Q: What does r2SCAN+D4 give for GeLi<sub>2</sub>O<sub>3</sub> in Cmc2<sub>1</sub>, No. 36?
A: The elastic tensor component C<sub>33</sub> is 143 GPa, the elastic tensor component C<sub>44</sub> is 56.4 GPa and the elastic tensor component C<sub>66</sub> is 38.1 GPa.

Task: estimate the PBE0 result for chalcopyrite P<sub>2</sub>SnZn.
Answer: elastic tensor component C<sub>33</sub> 115 GPa, elastic tensor component C<sub>44</sub> 56.5 GPa and elastic tensor component C<sub>66</sub> 55.8 GPa